| crystal | space group | theory | harmonic mean of the directional hole effective masses [m₀] |
|---|---|---|---|
| BeSnPAs | I2₁2₁2₁ | PBEsol | 0.179 |